At the DFT-r2SCAN level, K₆B₂Sb₂AsP (P1) shows a me* of 0.73 m_e. According to GLLB-SC, BaSrTeBr2 (P2/m) has a me* of 0.60 m_e. At the DFT-HSE06 level, LiYSe2 (R3m) shows a me* of 0.63 m_e. According to DFT-PBEsol, LiNbTeO₆ (R3) has a me* of 0.67 m_e. At the WC level, KNa₂Au₃C₆ (C2/m) shows a me* of 0.32 m_e. At the HISS level, Mg2Ge2P3As (C2) shows a me* of 0.34 m_e. At the mBJ level, GaAl₂As₂Sb (I4̄m2) shows a me* of 0.24 m_e. At the mBJ level, RbLi2CuS2 (I4/mmm) shows a me* of 0.71 m_e. At the DFT-r2SCAN level, Mg₄Bi₂AsPO₁₂ (Amm2) shows a me* of 0.82 m_e. According to DFT-HSE06, Cd6Se4TeS (Cm) has a me* of 0.11 m_e. At the DFT-PBEsol level, Hf₂CN₄ (P3̄m1) shows a me* of 1.06 m_e. At the DFT-r2SCAN level, GaAlSb2 (P21/m) shows a me* of 0.19 m_e. According to rev-vdW-DF2, MgZn₅CdSe₇ (Cm) has a me* of 0.09 m_e. According to DFT-PBEsol, Li3H2F (P-3m1) has a me* of 0.49 m_e. At the DFT-r2SCAN level, MgBe₂Zn₂Te₅ (R3m) (remark: doubtful) shows a me* of 0.17 m_e. According to DFT-PBEsol, Ba₃CaBiTe₂Br (Immm) (remark: doubtful) has a me* of 0.35 m_e. At the DFT-PBEsol level, Ba₂CdS₃ (Immm) shows a me* of 0.29 m_e. According to DFT-PBEsol, LaLu3S8 (P1) has a me* of 0.41 m_e. According to DFT-PBEsol, Ca4BiS2Br (I4/mmm) (remark: doubtful) has a me* of 0.35 m_e. At the SG4 level, Sc₂InYN₄ (P2/m) shows a me* of 0.26 m_e. At the DFT-PBEsol level, CsCuSi2 (P42/mmc) shows a me* of 0.23 m_e. According to DFT-r2SCAN, lithium triniobate (Cm) (remark: doubtful) has a me* of 3.18 m_e. At the DFT-r2SCAN level, K₂HgTe₂ (I4/mmm) shows a me* of 0.36 m_e. At the DFT (LDA) level, KTlPb₂Cl₆ (R3) shows a me* of 0.92 m_e.